DFT results

Calculations on tetragonal Mn3NbTi2 (space group P4/mmm) (ε_[001] = -0.75%, uniaxial) with DFT-r2SCAN yield a strain-induced change in total energy of 0.800 meV atom⁻¹ and a σ_uniaxial (tensile > 0) of -2.398 GPa. With optB88-vdW, we obtain for monoclinic AlFeLa2O6 (space group C2/m) ((001)-plane biaxial strain: +3%) a net magnetic moment μ of 0.5 Bohr magnetons per atom.